Computed values

crystal & theory & remark & ΔH‡ (298 K, singlet path, vs. separated reactants) [kJ mol⁻¹] \\
\hline
gas-phase ligand exchange Mo(CH2CHCH2)Cp(CO)2 + Al(C2H5)3 → Mo(C2H5)Cp(CO)2 + Al(CH2CHCH2)(C2H5)2 & ωB97M-V//ωB97X-D3(BJ) & not checked against measurements & 102.2 \\
gas-phase reaction MoO2I2 + H2O2 → MoO2(OOH)I + HI & PBE0-D3(BJ)//ωB97X-D3(BJ) & the same calculation in ωB97M-V missed its lab check on activation energies & 39.7 \\
the gas-phase protolysis Mo(NH2)F5 + NH3 → Mo(NH2)2F4 + HF & CCSD(T)//ωB97X-D3(BJ) & the same calculation in ωB97M-V missed its lab check on activation energies; its basis overbinds saddles with such heavy atoms, so the barrier is probably too low & 30.4 \\
gas-phase formation of WH2F4 and SiH3F from WHF5 and SiH4 via ligand exchange & r²SCAN-D4//ωB97X-D3(BJ) & not checked against measurements & 24.8 \\